Computed values

amorphous In-Zn mixed oxide with a molar In-to-Zn ratio of 2:1, O atom (bonded to 3 In and 1 Zn at 2.09 to 2.47 Å), pristine, quenched model 3; LAK on r2SCAN geometries (remark: such values missed their lab check; a learned potential made the glass); NQCC C_Q for ¹⁷O: 1.90 MHz
amorphous In-Ga mixed oxide with a molar In-to-Ga ratio of 3:1, O atom (bonded to 2 In and 1 Ga; 3.01 Å from the defect) at interstitial H (charge +1; as a hydroxyl; nearest metals Ga at 2.4 Å, In at 2.6 Å, In at 2.7 Å, In at 3.4 Å and In at 3.6 Å); HSE06 on r2SCAN geometries (remark: such values missed their lab check; a learned potential made the glass); NQCC C_Q for ¹⁷O: 6.28 MHz
amorphous In-Ga-Zn oxide (In:Ga:Zn = 2:1:1), O atom (bonded to 2 In, 1 Ga and 1 Zn; 2.86 Å from the defect) at an O vacancy (charge 0; the missing O was bonded to 1 In and 2 Ga; nearest metals Ga at 1.1 Å, Ga at 1.7 Å, In at 2.6 Å, In at 3.0 Å and Zn at 3.3 Å); LAK on r2SCAN geometries (remark: such values missed their lab check; a learned potential made the glass; the sign means little, as η is near 1); NQCC C_Q for ¹⁷O: -1.40 MHz
amorphous Ga-Zn mixed oxide with a molar Ga-to-Zn ratio of 1:1, O atom (bonded to 2 Ga and 2 Zn at 1.83 to 2.33 Å), pristine, quenched model 6; LAK on r2SCAN geometries (remark: such values missed their lab check; a learned potential made the glass; the sign means little, as η is near 1); NQCC C_Q for ¹⁷O: -2.74 MHz
amorphous InGaZnO4 with a low mass density of 5.24 g cm⁻³, O atom (bonded to 1 In and 2 Ga; 2.93 Å from the defect) at an O vacancy with one H 2.5 Å away (charge -1; as H on metal; the missing O was bonded to 1 In and 2 Zn; the metals nearest to the vacant site are Zn at 1.2 Å, In at 1.9 Å, Zn at 2.8 Å, Ga at 3.1 Å and Ga at 3.4 Å); HSE06 on r2SCAN geometries (remark: such values missed their lab check; a learned potential made the glass; metals trap two of the electrons, and in HSE06 such forms are almost never as stable as charge +1); NQCC C_Q for ¹⁷O: 4.79 MHz
amorphous In-Zn mixed oxide with a molar In-to-Zn ratio of 1:2, O atom (bonded to 1 In and 3 Zn; 3.77 Å from the defect) at an O vacancy holding one H (charge -1; as H on metal; the missing O was bonded to 2 In and 2 Zn; nearest metals Zn at 1.9 Å, In at 1.9 Å, Zn at 2.4 Å, In at 2.6 Å and Zn at 3.0 Å); LAK on r2SCAN geometries (remark: such values missed their lab check; a learned potential made the glass; it may ionize in a larger cell; metals trap two of the electrons, and in HSE06 such forms are almost never as stable as charge +1); NQCC C_Q for ¹⁷O: -2.30 MHz
amorphous Ga-Zn mixed oxide with a molar Ga-to-Zn ratio of 5:1, O atom (bonded to 3 Ga; 2.74 Å from the defect) at an O vacancy holding two H (charge 0; as two H on metals; the missing O was bonded to 3 Ga; nearest metals Ga at 1.8 Å, Ga at 2.1 Å, Ga at 2.2 Å, Ga at 3.1 Å and Zn at 3.4 Å); r2SCAN (remark: such values missed their lab check; a learned potential made the glass); NQCC C_Q for ¹⁷O: 5.09 MHz; quadrupolar asymmetry parameter η_Q: 0.25
a-InGaZnO (In:Ga:Zn = 3:1:1), O atom (neighbours Ga at 1.84 Å (which has 4 O), Ga at 1.98 Å (5 O), In at 2.14 Å (6 O); 2.47 Å from the defect) at interstitial H (charge -1; as H on metal; nearest metals Ga at 1.8 Å, In at 1.9 Å, Zn at 3.0 Å, In at 3.4 Å and In at 3.4 Å); LAK on r2SCAN geometries (remark: such values missed their lab check; a learned potential made the glass; usually not the lowest form at this charge); NQCC C_Q for ¹⁷O: 3.31 MHz; quadrupolar asymmetry parameter η_Q: 0.69
amorphous In-Ga-Zn oxide (In:Ga:Zn = 3:2:1), O atom (bonded to 2 In, 1 Ga and 1 Zn; 3.15 Å from the defect) at an O vacancy holding one H (charge +1; as H on metal; the missing O was bonded to 2 In and 1 Ga; nearest metals Ga at 1.8 Å, In at 2.2 Å, In at 2.3 Å, In at 3.6 Å and Ga at 3.7 Å); LAK on r2SCAN geometries (remark: such values missed their lab check; a learned potential made the glass); NQCC C_Q for ¹⁷O: 2.94 MHz
a-InGaZnO (In:Ga:Zn = 2:1:3), O atom (bonded to 3 In; 3.00 Å from the defect) at an O vacancy (charge +2; the missing O was bonded to 2 In and 1 Zn; nearest metals Zn at 2.1 Å, In at 2.4 Å, In at 2.8 Å, Zn at 3.1 Å and Zn at 3.1 Å); HSE06 on r2SCAN geometries (remark: such values missed their lab check; a learned potential made the glass; includes a lasting rearrangement of the glass); NQCC C_Q for ¹⁷O: 4.58 MHz
amorphous In-Ga mixed oxide with a molar In-to-Ga ratio of 1:1, O atom (bonded to 3 In and 1 Ga; 3.47 Å from the defect) at an O vacancy with one H 4.3 Å away (charge -1; as H on metal; the missing O was bonded to 1 In and 2 Ga; the metals nearest to the vacant site are Ga at 1.6 Å, Ga at 1.7 Å, In at 1.8 Å, Ga at 2.7 Å and Ga at 4.2 Å); HSE06 on r2SCAN geometries (remark: such values missed their lab check; a learned potential made the glass; metals trap two of the electrons, and in HSE06 such forms are almost never as stable as charge +1); NQCC C_Q for ¹⁷O: -4.41 MHz
amorphous In-Ga-Zn oxide (In:Ga:Zn = 1:3:6), O atom (bonded to 1 Ga and 3 Zn at 1.84 to 2.35 Å), defect-free, quenched sample 5; LAK on r2SCAN geometries (remark: such values missed their lab check; a learned potential made the glass; the sign means little, as η is near 1); NQCC C_Q for ¹⁷O: -2.51 MHz